1. amorphous In-Ga-Zn oxide (In:Ga:Zn = 2:1:2), Zn atom (bonded to 4 O at 1.97 to 2.07 Å), defect-free, quenched sample 1: HSE06 on r2SCAN geometries (remark: such values missed their lab check; a learned potential made the glass) quadrupole coupling C_Q of ⁶⁷Zn 33.2 MHz
2. magnesium- and tantalum-codoped wurtzite GaN, with 4.17% and 2.08% of cation sites occupied, respectively, stress-free, one quasi-random Ga45Mg2TaN48 cell: HSE06 (remark: not checked against measurements) lattice constant a 3.199 Å, lattice constant c 5.187 Å
3. CH<sub>3</sub>Cl(ads) on the mixed Si–Ti termination of C54-TiSi<sub>2</sub>(131) (unit cell edges a < b < c): RPBE//rev-vdW-DF2 (remark: the same calculation in rev-vdW-DF2 missed its lab check on binding energies) harmonic free energy of adsorption at 10 Pa (200 °C) 0.75 eV, harmonic free energy of adsorption at 10 Pa (300 °C) 0.96 eV, harmonic free energy of adsorption at 10 Pa (400 °C) 1.18 eV
4. substitutional Ti on the Si site 3.5 Å below the Ni-terminated δ-Ni<sub>2</sub>Si(100) surface, axes b < a < c: rev-vdW-DF2 height of Ti above the clean surface's top atoms -3.70 Å, displacement of Ti from the lattice site 0.19 Å, distance from Ti to the nearest Ni 2.40 Å, Bader charge of Ti 1.25 e, largest displacement of a host atom 0.20 Å